(1 0 3) Ba2Rh3IrP4 surface (No. 115) by r²SCAN -> E_surf 0.82 J m-2
LiAcTe2 (No. 166) by r2SCAN+rVV10 -> ρ 6.02 g/cm³, decomposition energy ΔEd (compound minus competing phases) 57 meV per atom, E_coh 4.19 eV/atom
NiH (Fm-3m) by r²SCAN -> ρ 7.96 g/cm³, decomposition energy ΔEd (compound minus competing phases) 5 meV per atom, E_coh 3.50 eV/atom, DOS at the Fermi level 0.37 per eV per atom
In4AsP3 with +1.75% applied strain by golden rule with model ε(q) on k·p from HSE with spin-orbit coupling, exact exchange interpolated by composition -> log10 of the phononless electron Auger coefficient -29.70 cm⁶/s
O-bridged dimer H2N–Si–O–Si(O)–OH (strain ε = −1%) by PBE -> strain and steric energy 0.38 eV per dimer, ionization energy 4.00 eV
LaAlI (No. 164) by vdW-DF-cx -> magnetic moment 0.00 μB/atom
Sc3PbH (No. 221) by r2SCAN+rVV10 -> cell volume per atom 18.5 Å^3/atom
ordered Zr0.5Ti0.5N (No. 166) by r²SCAN -> magnetic moment 0.00 μB/atom
ThN2H2 (No. 205) by r2SCAN+rVV10 -> magnetic moment 0.00 μB/atom
ThSi2N2 (P-3m1) by HSE06 -> calculated bandgap 0.24 eV
GaP-based alloy (GaAs fraction: 26%, dopant: Be, doping level: 10^17.18/cm³, growth temp.: 900 °C, anion share: 0.15) by HSE (33% exact exchange) defect energies in mass action (remark: in holes, at the solubility limit) -> log₁₀ of the upper limit on doping in cm⁻³ 18.97
Dy2NiCu2Si5 (No. 99) by r²SCAN (remark: 4f moments left out) -> magnetic moment 0.00 μB/atom
RbZr4N5 (No. 166) by r2SCAN+rVV10 -> formation energy -1.74 eV/atom
HfO2: the (−111) surface of monoclinic HfO2 with 1 O and 4 H added, structure 6d732a by PBEsol -> ΔE vs. initial structure -2.40 eV
rutile TaO2 by r²SCAN -> magnetic moment 0.00 μB/atom
TmRh6P4 (No. 174) by r²SCAN -> cell volume per atom 14.2 Å^3/atom